Q: What does r²SCAN+rVV10 give for indium tellurate (In2TeO6) in P321, trigonal?
A: The magnetic moment is 0.00 μ_B/atom.